Simulation summary

r2SCAN meta-GGA predicts that Zr on an Al site at the Σ5 (310)[001] symmetric tilt grain boundary of θ-phase CuAl<sub>2</sub> (Al substitutional site, 2.2 Å off the boundary plane, 1 solute/0.91 nm²) (remark: not checked against measurements) has a solute binding energy relative to a substitutional site in bulk CuAl<sub>2</sub>, negative if bound of 0.08 eV.
DFT (PBEsol) predicts that substitutional S at an Al site of the coincidence interface joining Al-terminated θ-phase CuAl<sub>2</sub>(001) to N-terminated WC-structured TaN(0001) (area per solute 1.08 nm², supercell with 3:15 surface cells, rotation angle 15°, in-plane strains in TaN of 0.1% and -3.7%) (remark: not checked against measurements; an idealized interface, with no sites tried inside the TaN; the solute relaxes over 1 Å off that site) has a ΔE<sub>seg</sub> for the lowest-energy segregation site, bulk CuAl<sub>2</sub> substitutional reference (negative = attractive) of -1.11 eV.
RPBE predicts that Ru substituting for Al at the coincidence interface of Al-terminated θ-CuAl2(001) with O-terminated α-quartz SiO2(0001) (one solute atom per 1.08 nm², matched at 3:5 surface cells, rotated by 15°, SiO2 strained by 3.5% and -0.4%) (remark: not checked against measurements; an idealized interface, with no sites tried inside the SiO2; the partner has distorted; a lower, rearranged form isn't counted; may depend strongly on the coverage; the solute relaxes over 1 Å off that site) has a ΔE<sub>seg</sub> for the lowest-energy segregation site, bulk CuAl<sub>2</sub> substitutional reference (negative = attractive) of -0.83 eV.